HISS run on near-interface V_O–H defect at Al₂O₃ on the cation-terminated In₀.₅Ga₀.₅As(001) surface, 0.1 Å into the In0.5Ga0.5As from interface 1, the upper cation-terminated (001) face of In0.5Ga0.5As against Al2O3 (remark: one site in one model; one charge is only metastable; the passivant doesn't stay bonded at the defect; includes a wider rearrangement of the stack; the same calculation in HSE06 missed its lab check) finished: (+3/+1) charge transition level above the VBM of In₀.₅Ga₀.₅As = -0.47 eV